First-principles data

SiH3N(CH3)2 adsorbed on silicon-terminated C54-TiSi2(111) after deposition of 8.8 at./nm² of silicon, slab area 1.36 × 10⁻¹⁴ cm² per cell by rev-vdW-DF2 -> shortest bond from adsorbate N to surface Si 2.01 Å, C-N bond length within the adsorbate 1.50 Å, N-Si bond length within the adsorbate 1.84 Å, longest Si-H bond length within the adsorbate 1.49 Å